Formula; Symmetry; System; Theory; Remark; Result
gas-phase abstraction NbH3Cp2 + OH → NbH2Cp2 + H2O; -; -; ωB97X-D3(BJ); -; "entropy of reaction at 298 K and 1 bar 14.3 J/(mol K); zero-point vibrational energy contribution to the heat of reaction 7.6 kJ/mol"
third transition state in the aqueous cleavage of the Si-O bond of SiF3-OSiF3 (a cluster model of SiO2) by water; -; "3 further explicit waters, in pure water, associative path; at this point: Si-O breaks and H transfer"; B3LYP-D4/C-PCM; -; "Si–O_LG distance (LG: leaving group) 2.235 Å; absolute value of the imaginary frequency 400 1/cm"
splitting of the silicon model compound SiH₂(SiH₃)-SiH₃ at the Si-Si bond by the HF₂⁻ anion in water; -; 3 further explicit waters, etchant at 1 mol/L, associative path; r2SCAN-D4/SMD//B3LYP-D4; this method missed its lab check; "Gibbs free energy of the reactant complex relative to the separated reactants at 25 °C 29.0 kJ/mol; Gibbs activation energy ΔG‡ of TS1 measured from the separate reactants (2 H transfers with formation of the Si-F bond, 25 °C) 66.4 kJ/mol; ΔG of the first intermediate (adduct) vs. separated reactants at 25 °C 60.6 kJ/mol; Gibbs free energy of the second intermediate (bond cleaved, new group on the central atom) relative to the separated reactants at 25 °C 104.5 kJ/mol; ΔG(INT3) vs. separated reactants (bond broken, new group on the center, 25 °C) 100.5 kJ/mol; Gibbs free energy change at 25 °C from the separated reactants to transition state 4 (in which 2 H transfers occur) 94.4 kJ/mol"
SnO₂ (P42/mnm) doped on the O site at an atomic ratio F/(F+O) of 2.08% (1.1×10²¹ cm⁻³); -; periodic array of neutral dopants, at the undoped r2SCAN lattice, no spin-orbit coupling; DFT-r2SCAN; the same calculation in HSE06 missed its lab check; "cc component of the optical mass tensor for undoped host bands rigidly filled to the same electron density 0.356 m0; optical effective mass perpendicular to the c axis (undoped host, rigid bands, same electron concentration) 0.435 m0"
OH on Al-terminated RuAl(100) with 20.5 O atoms per nm² preadsorbed; -; 1.07 nm² cell; rev-vdW-DF2; "the surface itself rearranges; the layer rearranges into a higher form than its reference, and a lower one may exist; an adsorbed state may be short-lived; the layer has a lower arrangement that the search missed; may include a further rebuilding of the surface"; "net atoms-in-molecules (AIM) charge of the adsorbate -0.90 e; ΔWF on adsorption 0.04 eV; wavenumber of the stiffest harmonic adsorbate mode 2045 1/cm"
RuOCl₃ → RuCl₃ + O (gas phase); -; -; ωB97M-V//ωB97X-D3(BJ); "not checked against measurements; unsure, as CCSD(T) disagrees"; 0 K bond dissociation energy 3.90 eV
antiparallel bilayer of ZrS2 on H-MoTe2 in AbA CbA stacking; -; sites lettered from the bottom, anions in capitals, strained to a common lattice; rev-vdW-DF2; "not checked against measurements; rough, as the gap is nearly or fully closed"; theoretical VBM–CBM gap 0.01 eV
monoclinic HfO2; P21/c; Se on O's site, on the O site with 3 Hf neighbours at a mean 2.08 Å, net spin 0 μB at charge +4 and 1 μB at charge +3, in a metastable form at charge +4; HISS; "it has rearranged away from the named sites; one charge is never the lowest (negative U); the host also self-traps holes; such barriers missed their lab check, and real ones can be far lower"; "height of the crossing point above the initial-state minimum in the configuration coordinate diagram, hole capture at q = +3 0.02 eV; Marcus barrier height for hole trapping at the defect with charge +3 0.01 eV"
SeHF → SeF + H (gas phase); -; -; PBE0-D3(BJ)//ωB97X-D3(BJ); not checked against measurements; 0 K bond dissociation energy 2.99 eV
MeSO3H adsorbed on bare W(110); -; coverage 0.88 per nm², reacted: split into CH3SO2 (on W) and OH (on W), 1 S-O bond opened; vdW-DF2; "the same calculation in r2SCAN+rVV10 missed its lab check; other products may be lower"; energy change on reactive adsorption of the gas-phase molecule (negative if exothermic) -3.82 eV
OH-bearing a-Al₂O₃ + 5.4 HCl(ads)/nm² in a rearranged geometry; -; reaction HCl(g) → HCl(surface, split or whole), 1.11 nm² cell; HSE06//r2SCAN+rVV10; "not checked against measurements; a rebuilt layer, which a real surface needn't reach; one patch of a glass that a learned potential made"; "integral reaction energy at this coverage, averaged from zero coverage -0.82 eV; average ΔE of reaction over the coverage range from 3.6 per nm² to the present coverage -0.48 eV"
one W atom adsorbed on 2% biaxially tensile-strained free-standing pristine monolayer 1H-WSe₂; -; -; rev-vdW-DF2 on r2SCAN+rVV10 geometries; "the same calculation in r2SCAN+rVV10 missed its lab check; a lower state that displaces an atom of the sheet isn't counted"; binding energy at the most stable site, relative to the free atom (positive = bound) 4.31 eV
aqueous half-reaction [Cu(NH3)4(H2O)2]²⁺ + e⁻ ⇌ [Cu(NH3)4]⁺ + 2 H2O; -; -; ωB97M-V/C-PCM//B3LYP-D4 with no outer waters and a literature proton hydration energy; the same calculation in ωB97M-V/SMD missed its lab check; standard reduction potential vs. SHE 0.26 V
adsorbed InI₃ on alpha-cristobalite SiO₂(101), 4.9 single SiOH/nm²; -; coverage 0.61 per nm², intact; rev-vdW-DF2//r2SCAN+rVV10; "the same calculation in r2SCAN+rVV10 missed its lab check; counts from the monomer, though the vapour can be largely dimers"; adsorption energy (negative if bound) -0.98 eV
gaseous Hf(SiMe3)(OMe)3⁻; -; doublet, anion of: trimethoxo(trimethylsilyl)hafnium; ωB97X-D3(BJ); the ion is at best metastable; "charge on the Hf atom from Hirshfeld population analysis (HPA) 0.48 e; Hirshfeld charge on the trimethylsilyl ligand -0.50 e; lowest charge on any coordinated methoxy group from Hirshfeld population analysis -0.37 e; highest net Hirshfeld charge of any OCH3 ligand -0.31 e; Hirshfeld spin population on the Hf atom 0.71; Hirshfeld spin population on the trimethylsilyl ligand 0.17"
thermal ALD of TiSi₂ on silicon-terminated TiSi₂(111) (C54 structure) with Ti(C₆H₆)₂ as the precursor followed by SiH₃CH₃ as the co-reactant; -; doses: 10 Pa for 2 s then 100 Pa for 10 s, with 5 s purges; a mean-field microkinetic model on optB88-vdW//rev-vdW-DF2 (worse than guessing on published processes); "this model missed its lab check; the model has no sink for the precursor's carbon, so any that stays limits growth; saturation is unsure, as dense layers rebuild the surface; no growth of TiSi2, with solid SiC favoured; that may be false, as this functional puts deposition too far uphill"; "net growth per cycle (GPC) of Si at 400 °C 0.00 atoms/nm²; net growth per cycle (GPC) of Ti at 400 °C 0.00 atoms/nm²"